A Rh-for-Co substitution in Al3 Co2 Pt1 Zr3 (P-62m) (1/6 substitution) was studied in OFR2, where its average DOS within approximately ±0.4 eV of the Fermi level equals 0.578 states/eV per atom.
Se1 Te1 Y2 (P6_3/mmc) was studied in DFT (PBEsol), where its average DOS within approximately ±0.4 eV of the Fermi level equals 0.350 states/eV per atom.
Within DFT (PBEsol), Ag3 Al2 O6 Sc1 (C2/m) is found to have a longitudinal acoustic velocity (polycrystalline average) of 6.141 km s⁻¹, a polycrystalline transverse sound velocity of 2.994 km s⁻¹ and an elastic-constant Debye temperature T_D of 440.4 K.
Ge2 Nb1 Si14 Ta2 W5 (P4mm) (two solute atoms far from each other) was studied in HSE03 (remark: doubtful: it includes the strain energy of another functional's geometry), where its pair association energy (negative favors association) equals -0.009 eV.
Within DFT (r2SCAN), a neutral Pt vacancy in Al2 Cu2 Ir1 Pt1 Ti2 (P-4m2) (32 atoms/cell) is found to have an average nearest-neighbor outward relaxation at the defect site of -0.070 Å and a maximum change in position of a host atom of 0.090 Å.
Within hybrid DFT (HSE06), an Ag-for-Ca substitution in Ca2SiS4 (calcium thiosilicate) (Fddd) (1/8 substitution) is found to have a calculated largest eigenvalue gap in the neighborhood of the Fermi level of 2.588 eV, a calculated occupied-unoccupied gap of 0.974 eV, a total magnetic moment per cell of 1 Bohr magnetons and a maximum atom-resolved spin moment of 0.240 Bohr magnetons.
Ag4 Al3 Ga1 Te8 (P1) was studied in PET-OMat-S (machine-learned potential), where its bulk modulus B equals 33 GPa.
Within r²SCAN+rVV10, Ca2 In3 O8 Sc1 (Cm) (remark: doubtful: it includes the strain energy of another functional's geometry) is found to have a ΔE_f of -2.67 eV per atom.
The (110) surface plane of CaTiF6 (calcium fluorotitanate) (Fm-3m) (d_slab = 11.6 Å) was studied in DFT (r2SCAN), where its surface formation energy equals 0.57 J m⁻².
Within DFT (r2SCAN), Bi1 Ca5 Si2 (Fmmm) is found to have a unit cell dimension a of 11.04 Å, a b of 11.04 Å and a c of 14.96 Å.
The (001) surface plane of Ag2 Al1 (C2/c) (d_slab = 4.6 Å) was studied in hybrid DFT (HSE06) (remark: doubtful: it includes the strain energy of another functional's geometry), where its surface formation energy equals 0.79 J m⁻².
SrZn2Al5 (Immm) was studied in DFT (r2SCAN), where its unit cell dimension a equals 4.205 Å, its b equals 7.281 Å and its c equals 9.995 Å.
The (0001) surface plane of Ag2 Pt3 (P-3m1) (d_slab = 11.8 Å) was studied in PET-MAD-S 1.6 (machine-learned potential), where its surface formation energy equals 1.28 J m⁻².
Within vdW-DF-C09, an Au-for-Mo substitution in D019 MoCo3 (1/6 substitution) is found to have an average DOS within approximately ±0.4 eV of the Fermi level of 1.152 states/eV per atom, a spin polarization near E_F of -15.14 %, a total magnetic moment per cell of 10.17 Bohr magnetons and a maximum atom-resolved spin moment of 0.866 Bohr magnetons.
Within hybrid DFT (HSE06), Mo1 S1 Te1 (Imm2) is found to have a calculated direct band gap of 1.530 eV.
Cu6 O8 Y1 (Fm-3m) was studied in DFT (PBEsol), where its average DOS within approximately ±0.4 eV of the Fermi level equals 0.458 states/eV per atom.
Bi2 S3 Se1 (Cm) was studied in rMS-RPBEl (remark: doubtful: it includes the strain energy of another functional's geometry), where its ΔE_f equals -0.13 eV per atom.
The (10-11) surface plane of Al2 La2 Se1 (R-3m) (d_slab = 14.9 Å) was studied in optB88-vdW, where its average DOS within approximately ±0.2 eV of the Fermi level equals 0.548 states/eV per atom.
Within DFT (PBEsol), Li2 N2 U1 (P-3m1) is found to have a ΔE_f of -0.94 eV per atom.
Ge1 Ni1 V1 (Pnma) was studied in DFT (LDA), where its calculated band gap equals 0.00 eV.
Within DFT (PBEsol), a neutral H interstitial in Hg2Zn2Se3Te (P-4m2) (32-atom cell, from the pure elements) is found to have a ΔE_f of 1.27 eV.
The (0001) surface plane of Cu2 Mg4 Ni1 (R-3m) (d_slab = 7.0 Å) was studied in HISS (remark: doubtful: it includes the strain energy of another functional's geometry), where its surface formation energy equals 0.83 J m⁻².
A neutral interstitial C atom in Co3 Rh1 (P6_3/mmc) (24 atoms/cell) was studied in DFT (r2SCAN), where its maximum change in position of a host atom equals 0.108 Å.
Co1 Cu1 Pt2 (R-3m) was studied in DFT (r2SCAN), where its cell volume per atom equals 13.6 Å³ per atom.
Within DFT (r2SCAN), a sheet of HfS3 (hafnium trisulphide) is found to have a conduction band minimum below the vacuum level of 4.73 eV.
Si1 Ti2 Zn5 (Pbam) was studied in rev-vdW-DF2 (remark: doubtful: it includes the strain energy of another functional's geometry), where its ΔE_f equals -0.30 eV per atom.
Al1 Bi2 La1 O6 (R3) was studied in hybrid DFT (HSE06), where its calculated band gap equals 4.03 eV.
A Sn-for-Bi substitution (site 2 of 4) in alpha-bismuth(I) iodide (doped with 6.25% tin) was studied in rVV10 (remark: doubtful: the moment doesn't fit the electron count, so bands are partly filled on this k-mesh), where its total magnetic moment per cell equals 0.777 Bohr magnetons and its maximum atom-resolved spin moment equals 0.170 Bohr magnetons.
Within DFT (r2SCAN), a neutral Sc interstitial in ScPt2Zn (P63/mmc) (32-atom cell, from the pure elements) is found to have a ΔE_f of -1.23 eV.
Within HSE03, the (10-10) surface plane of Ca1 Ni2 (P6_3/mmc) (d_slab = 13.0 Å) (remark: doubtful: it includes the strain energy of another functional's geometry) is found to have a surface formation energy of 0.98 J m⁻².
The (110) surface plane of Cr1 W3 (Fm-3m) (d_slab = 4.4 Å) was studied in DFT (LDA) (remark: doubtful: it includes the strain energy of another functional's geometry), where its surface formation energy equals 3.38 J m⁻².
Within rVV10, a sheet of Br6 Li2 Ru1 (P-31m) (thickness 1 layer) is found to have a ΔE_f of -1.05 eV per atom.